DFT results

Calculations on a surface step running in the [011] direction on the (100) facet with aluminum termination of AlRu (Pm-3m, #221) (unreconstructed, monatomic height) with r²SCAN+rVV10 on rescaled PBEsol geometries (remark: this method missed its lab check) yield a step formation energy β per unit length extrapolated to infinite terrace width from 4.2–12.6 Å wide terraces of 345.0 meV/Å.
With rev-vdW-DF2, we obtain for the band of the rock of CH2 bonded to C and S (mixed with the rock of CH3 bonded to C; one mode per cell) at the reacting site after the step EtSH → SEt* + H* (EtSH dissociates at a bond to H) on bare Mo(110) (1.1 nm² cell) (remark: such values missed their lab check in r2SCAN+rVV10; the product may have lower forms) a ν̃_harm of 741 1/cm.